We ran PET-MAD-S 1.6 (machine-learned potential) on a (110) slab of lutetium polonide (space group Fm-3m) (film thickness 13.0 Å) and found that its surface energy γ is 0.6 J m-2.
We ran r2SCAN meta-GGA on a (100) slab of In4MgPt (space group I4/mcm) (film thickness 10.3 Å) (remark: doubtful: it includes the strain energy of another functional's geometry) and found that its surface energy γ is 0.7 J m-2.
We ran r2SCAN meta-GGA on the (010) surface of KAsF6 (space group C2/m) (7.7 Å film) and found that its surface energy γ is 0.1 J m-2.
When the (110) surface of LaCoC2 (space group Amm2) (11.8 Å film) is calculated with BEEF-vdW (remark: doubtful: it includes the strain energy of another functional's geometry), the surface energy γ is 1.3 J m-2.
We ran HSE06 hybrid DFT on a (10-10) slab of HfInPd (space group P-62m) (film thickness 13.1 Å) (remark: doubtful: it includes the strain energy of another functional's geometry) and found that its surface energy γ is 1.8 J m-2.
We ran MS-B86bl on the (101) surface of HfMnAu4 (space group P4/mmm) (9.6 Å film) (remark: doubtful: it includes the strain energy of another functional's geometry) and found that its surface energy γ is 1.7 J m-2.
We ran DFT (PBEsol) on a (11-20) slab of CuGaMn (space group P63/mmc) (film thickness 8.2 Å) and found that its surface energy γ is 1.7 J m-2.
When a (100) slab of Cd4PbTe5 (space group Imm2) (film thickness 9.2 Å) is calculated with MS2 (remark: doubtful: it includes the strain energy of another functional's geometry), the surface energy γ is 0.2 J m-2.
When a (11-20) slab of AuBiSn (space group P3m1) (film thickness 8.4 Å) is calculated with HSE06 hybrid DFT (remark: doubtful: it includes the strain energy of another functional's geometry), the surface energy γ is 0.5 J m-2.
When a (110) slab of HgKTeTl (space group F-43m) (film thickness 11.3 Å) is calculated with PET-MAD-S 1.6 (machine-learned potential) (remark: doubtful: the cells may differ in a second way, such as a distortion that only some of them made, so their differences needn't come from the stated change), the surface energy γ is 0.2 J m-2.
When a (001) slab of N4Ti4V (space group I4/m) (film thickness 6.3 Å) is calculated with r2SCAN meta-GGA, the surface energy γ is 1.6 J m-2.
We ran HSE06 hybrid DFT on the (11-20) surface of YAuSi (space group P-6m2) (8.5 Å film) (remark: doubtful: it includes the strain energy of another functional's geometry) and found that its surface energy γ is 1.5 J m-2.
We ran AM05 on a (100) slab of BiCoZr3 (space group P21/m) (film thickness 13.5 Å) (remark: doubtful: it includes the strain energy of another functional's geometry) and found that its surface energy γ is 1.2 J m-2.
We ran r2SCAN+SOC on the (100) surface of TaRu2Ge (space group I4/mmm) (8.3 Å film) and found that its surface energy γ is 2.4 J m-2.
When a (110) slab of AuBiCa2 (space group Fm-3m) (film thickness 5.3 Å) is calculated with PET-MAD-S 1.6 (machine-learned potential), the surface energy γ is 0.6 J m-2.
When the (10-10) surface of CaC6 (space group R-3m) (6.2 Å film) is calculated with r2SCAN meta-GGA, the surface energy γ is 2.6 J m-2.
When the (010) surface of AlBN2 (space group Pc) (16.9 Å film) is calculated with DFT (PBEsol), the surface energy γ is 2.4 J m-2.
When the (11-20) surface of VB3 (space group R-3m) (5.8 Å film) is calculated with r2SCAN+D3(BJ), the surface energy γ is 3.8 J m-2.
We ran HSEsol on a (11-20) slab of Pb3Se2Sn2Te3 (space group R3m) (film thickness 8.8 Å) (remark: doubtful: it includes the strain energy of another functional's geometry) and found that its surface energy γ is 0.3 J m-2.
When a (100) slab of IrV5 (space group Cmmm) (film thickness 8.5 Å) is calculated with DFT (PBEsol), the surface energy γ is 3.0 J m-2.
When the (100) surface of SrRuIrGa2 (space group I-4m2) (10.6 Å film) is calculated with HSE03 (remark: doubtful: it includes the strain energy of another functional's geometry), the surface energy γ is 1.5 J m-2.
When a (11-20) slab of PbSe2Sr (space group R-3m) (film thickness 6.5 Å) is calculated with DFT-LDA (remark: doubtful: it includes the strain energy of another functional's geometry), the surface energy γ is 0.9 J m-2.
We ran HSE06 hybrid DFT on a (010) slab of NiPdSn4 (space group P21/c) (film thickness 7.0 Å) (remark: doubtful: it includes the strain energy of another functional's geometry) and found that its surface energy γ is 0.6 J m-2.
When a (10-10) slab of Sc3Si2Zn4 (space group P-62m) (film thickness 5.6 Å) is calculated with r2SCAN meta-GGA, the surface energy γ is 1.7 J m-2.